crystal  case  theory  remark  shortest pseudocubic lattice parameter [Å]  intermediate pseudocubic lattice constant [Å]  longest edge of the pseudocubic cell [Å]
vacancy-compensated Ga-doped Hf₀.₅Zr₀.₅O₂ (monoclinic, P21/c) with 6.25% Ga on cation sites and 1.56% vacancies on O sites  clamped to the polar phase's (111) plane at +3% biaxial strain, in its own lowest orientation, one quasi-random Hf15Zr15Ga2O63 cell  DFT (LDA)  not checked against measurements  4.928  5.088  5.270
polar orthorhombic (Pca21) ZrO₂ with Ti on 6.25% of the cation sites  clamped to the polar phase's (001) plane at 0% biaxial strain, in its own lowest orientation, one quasi-random Zr30Ti2O64 cell  r2SCAN+rVV10  not checked against measurements  5.040  5.069  5.264
Ce-doped monoclinic HfO₂ (P21/c) with 6.25% of cation sites substituted  clamped to the polar phase's (001) plane at -2% biaxial strain, in its own lowest orientation, one quasi-random Hf30Ce2O64 cell  r2SCAN+rVV10  not checked against measurements  4.945  5.147  5.359
monoclinic (P21/c) Hf0.75Zr0.25O2 with Al on 12.5% of the cation sites and compensating vacancies on 3.12% of the O sites  stress-free, one quasi-random Hf21Zr7Al4O62 cell  hybrid DFT (HSE06)  not checked against measurements  5.096  5.107  5.320
antipolar Pbca phase of HfO₂ with Er substituted on 18.8% of the cation sites and 4.69% of the O sites vacant for charge compensation  stress-free, one quasi-random Hf26Er6O61 cell  DFT-PBEsol  not checked against measurements; a more distorted form of the stress-free antipolar phase is lower  5.062  5.113  5.233
vacancy-compensated La-doped ZrO₂ (monoclinic, P21/c) with 6.25% La on cation sites and 1.56% vacancies on O sites  clamped to the polar phase's (001) plane at +1% biaxial strain, in its own lowest orientation, one quasi-random Zr30La2O63 cell  DFT-PBEsol  not checked against measurements  5.127  5.265  5.337
tetragonal P42/nmc HfO₂  clamped to the polar phase's (111) plane at 0% biaxial strain, in its own lowest orientation  DFT (r2SCAN)  not checked against measurements  5.055  5.056  5.206
Ce-doped monoclinic ZrO₂ (P21/c) with 6.25% of cation sites substituted  clamped to the polar phase's (001) plane at -3% biaxial strain, in its own lowest orientation, one quasi-random Zr30Ce2O64 cell  r2SCAN+rVV10  not checked against measurements; the monoclinic phase is strongly distorted  4.935  5.130  5.484
tetragonal (P42/nmc) HfO2 with Gd on 3.12% of the cation sites and Ta on 3.12% of the cation sites  stress-free, one quasi-random Hf30GdTaO64 cell  DFT (r2SCAN)  not checked against measurements; the tetragonal cell has distorted in this method  5.074  5.082  5.217
tetragonal (P42/nmc) ZrO2 with uncompensated vacancies on 3.12% of the O sites  clamped to the polar phase's (111) plane at 0% biaxial strain, in its own lowest orientation, Zr32O62 cell  DFT (LDA)  not checked against measurements  5.027  5.027  5.123
vacancy-compensated Ca-doped HfO₂ (monoclinic, P21/c) with 9.38% Ca on cation sites and 4.69% vacancies on O sites  stress-free, one quasi-random Hf29Ca3O61 cell  DFT (LDA)  not checked against measurements  5.091  5.152  5.235
antipolar orthorhombic (Pbca) Hf0.75Zr0.25O2 with uncompensated vacancies on 4.69% of the O sites  stress-free, one quasi-random Hf24Zr8O61 cell  DFT (r2SCAN)  not checked against measurements  5.016  5.051  5.235
monoclinic (P21/c) ZrO₂ with La on 6.25% and Gd on 6.25% of cation sites and compensating vacancies on 3.12% of O sites  stress-free, one quasi-random Zr28La2Gd2O62 cell  DFT (r2SCAN)  not checked against measurements  5.204  5.267  5.351
antipolar orthorhombic (Pbca) Hf0.5Zr0.5O2 with Ge on 6.25% of the cation sites  clamped to the polar phase's (001) plane at -3% biaxial strain, in its own lowest orientation, one quasi-random Hf15Zr15Ge2O64 cell  DFT-PBEsol  not checked against measurements  4.864  5.109  5.240
antipolar Pbca phase of ZrO₂ with Mg substituted on 3.12% of the cation sites and 1.56% of the O sites vacant for charge compensation  clamped to the polar phase's (001) plane at -1% biaxial strain, in its own lowest orientation, one quasi-random Zr31MgO63 cell  DFT (r2SCAN)  not checked against measurements  5.019  5.130  5.224
o-ZrO₂ (Pca2₁, polar)  clamped to the polar phase's (111) plane at +2% biaxial strain, in its own lowest orientation  DFT (LDA)  not checked against measurements  5.056  5.062  5.259
Hf₀.₅Zr₀.₅O₂, tetragonal, S.G. P42/nmc, 12.5% of cation sites occupied by Sn  stress-free, one quasi-random Hf14Zr14Sn4O64 cell  DFT (LDA)  not checked against measurements  5.024  5.027  5.151
monoclinic P21/c phase of HfO₂ with 6.25% substitutional Mo on the cation sublattice, compensated by vacancies on 3.12% of the same sublattice  stress-free, one quasi-random Hf29Mo2O64 cell  hybrid DFT (HSE06)  not checked against measurements  5.122  5.166  5.281
monoclinic (P21/c) HfO2 with Ca on 3.12% of the cation sites and compensating vacancies on 1.56% of the O sites  clamped to the polar phase's (001) plane at +2% biaxial strain, in its own lowest orientation, one quasi-random Hf31CaO63 cell  r2SCAN+rVV10  not checked against measurements  5.122  5.127  5.340
non-polar orthorhombic (Pbcn) HfO2 with Be on 3.12% of the cation sites and compensating vacancies on 1.56% of the O sites  stress-free, one quasi-random Hf31BeO63 cell  DFT-PBEsol  not checked against measurements  4.917  5.192  5.696
cation-anion co-doped Hf₀.₅Zr₀.₅O₂ (Ta on 6.25% of metal sites, N on 3.12% of anion sites) in the antipolar orthorhombic Pbca phase  stress-free, one quasi-random Hf15Zr15Ta2O62N2 cell  DFT-PBEsol  not checked against measurements  4.999  5.056  5.224
Hf₀.₅Zr₀.₅O₂:Ga,Sc (antipolar Pbca, Ga = 6.25% of cations, Sc = 6.25% of cations, compensating V_O = 3.12% of O sites)  stress-free, one quasi-random Hf14Zr14Ga2Sc2O62 cell  r2SCAN+rVV10  not checked against measurements  5.014  5.055  5.205
Hf₀.₅Zr₀.₅O₂ in the orthorhombic Pbcn structure with 6.25% Sn substitution on the cation sublattice  stress-free, one quasi-random Hf15Zr15Sn2O64 cell  DFT-PBEsol  not checked against measurements  4.940  5.198  5.693
t-ZrO₂:Ca (P42/nmc) with 3.12% Ca on the cation sublattice and 1.56% charge-compensating V_O on the O sublattice  clamped to the polar phase's (111) plane at 0% biaxial strain, in its own lowest orientation, one quasi-random Zr31CaO63 cell  r2SCAN+rVV10  not checked against measurements  5.095  5.096  5.202